DFT results

According to r2SCAN+rVV10, ClF3Si [R3m] has a net magnetic moment μ of 0.00 μ_B/atom.

At the r²SCAN level, cubic SrTiO3 [Pm-3m] shows a formation energy per atom of -3.47 eV/atom. When it is measured, the formation enthalpy is -398.9 kcal/mol.